Simulation summary

vdW-DF2 run on benzaldehyde adsorbed on Mo(110), with half a layer of O in threefold hollows (2×1), coverage 0.89 per nm², intact (remark: not checked against measurements) finished: E_slab+ads − E_slab − E_ads,free = -0.87 eV